Simulation summary

LDA on r²SCAN+rVV10 geometries run on unsupported (101) nanosheet comprising 5 cationic layers of t-ZrO₂ (P42/nmc), reference cell for hkl: 3.6 × 3.6 × 5.2 Å, adsorbate loading per face: 1 H₂O per 45 Å² (remark: the same calculation in r2SCAN+rVV10 missed its lab check) finished: surface formation energy (mean of both faces, relative to the crystal and free H2O at 0 K) = 0.73 J/m², reaction energy per H₂O taken up by the bare film (negative if exothermic) = -1.932 eV